| compound | symmetry | system | theory | surface energy per unit area [J/m^2] |
|---|---|---|---|---|
| ZnGaGeN3 | C2221 | (310) surface | r²SCAN | 1.96 |
| ruthenium aluminum silicide Ru$_4$AlSi$_3$ | P4/mmm, No. 123 | (103) face | r²SCAN | 2.23 |